Simulation summary

## diamond cubic silicon, Pt_{Si}–In_{Si} pair, charge state -1
r2SCAN results
remark: such values missed their lab check; one k-point can split like atoms by about 0.3 eV; the frozen core may make Si's shifts 10 to 20% too large
initial-state Si 2p core-level binding-energy shift relative to the perfect crystal (single atom 2.8 Å from the defect center, lower value of the 2 inequivalent sites at that distance): -0.29 eV
Si 2p BE(defective) − BE(pristine), initial state only, single atom, higher-valued of 2 kinds of site at 2.8 Å from the defect centre: -0.06 eV
initial-state Si 2p BE shift vs. pristine bulk (one atom, 2.9 Å from defect center): -0.89 eV
ΔE_B(Si 2p) relative to the perfect crystal (initial state, mean of 2 atoms 3.2 Å from the defect centre): -0.58 eV
initial-state Si 2p BE shift vs. pristine bulk (one atom, 3.3 Å from defect center): -0.71 eV
initial-state Si 2p BE shift vs. pristine bulk (one atom, 3.8 Å from defect center): -0.16 eV

## the reaction AlH(N(CH3)2)* → AlH* + N(CH3)2* on Mo(110)
harmonic transition-state theory on rev-vdW-DF2 results
remark: this method missed its lab check on barriers; a bond is so stretched that an adsorbate may be little more than its pieces; the barrier may be far too high, as the path may not begin at the reactant's lowest pose
log10 k_f(200 °C) in s⁻¹: 6.9
log10 k_f(300 °C) in s⁻¹: 8.0
log10 k_f(400 °C) in s⁻¹: 8.7

## rock-salt ZrN (space group Fm-3m), Al on Zr's site
RPBE results
remark: not checked against measurements
relaxation volume: -5.5 Å3
biaxial strain coefficient of the formation energy, (001) plane, tensile strain positive: 128 meV/%
dE_f/dε (uniaxial stress ∥ [100], tensile ε > 0): 53 meV/%

## layer of C adatoms on the (0001) surface of Ti₅Si₃ with mixed Si-Ti termination, slab cell with a surface area of 1.44 nm²
r2SCAN+rVV10//rev-vdW-DF2 results
remark: not checked against measurements; the surface itself rearranges; lies above a mixture of thinner and denser layers in rev-vdW-DF2; run without spin, with rev-vdW-DF2's change with spin added; the program warned about an electronic state
adsorbate formation energy averaged over the layer, 12.5 nm⁻², with chemical potentials set by CH₄(g) and H₂(g): 1.46 eV

## a free-standing (-111) film of 4 cation layers cut from monoclinic (P21/c) ZrO2, bare
r2SCAN on r2SCAN+rVV10 geometries results
remark: not checked against measurements
surface energy (mean of both faces): 1.14 J m⁻²
E − E(bulk monoclinic P21/c): 394.3 meV per cation
abs(E_vac(top face) − E_vac(bottom face)): 0.00 eV

## a-Al₂O₃ with an OH site density of 7.2 sites/nm², reaction MoOCl4 → MoOCl3* + Cl*, 10 Pa gas pressure, 1.11 nm² cell
transition-state theory on optB88-vdW//r2SCAN+rVV10 results
remark: r2SCAN+rVV10 missed its lab check on sticking probabilities; includes a surface proton's move; one patch of a glass that a learned potential made; the saddle may be that of another motion; the slab has a lower form; with estimated vibrations
log10 of the rate constant from the adsorbed state in s⁻¹ at 250 °C: 2.4

## Al3Sc (space group Pm-3m), C migration by the interstitial mechanism, under 1 bar each of CH4 and H2, as if the solution stayed dilute and no compound formed
r2SCAN + harmonic transition-state theory results
remark: not checked against measurements
log10 permeability in atoms/(m·s) at 100 °C: -23.5
log10 permeability in atoms/(m·s) at 400 °C: -0.4
log10 permeability in atoms/(m·s) at 800 °C: 10.6

## a-In–Ga–Zn–O with cation ratio In:Ga:Zn = 1:2:1, Ga atom (bonded to 5 O; 3.72 Å from the defect) at interstitial H (charge -1; as a hydroxyl; nearest metals Ga at 2.4 Å, In at 2.5 Å, Ga at 3.0 Å, In at 3.3 Å and Ga at 3.3 Å)
HSE06 on r2SCAN geometries results
remark: such values missed their lab check; a learned potential made the glass; metals trap two of the electrons, and in HSE06 such forms are almost never as stable as charge +1; includes a lasting rearrangement of the glass
⁷¹Ga QCC (C_Q): -22.6 MHz